Task: estimate the DFT-LDA result for Mo2CoRh3Cu2 (C222) (remark: doubtful: it includes the strain energy of another functional's geometry).
Answer: excess enthalpy over a mechanical mixture of I4/mmm MoRh2Cu and I4/mmm MoCo2Cu 19.26 meV/atom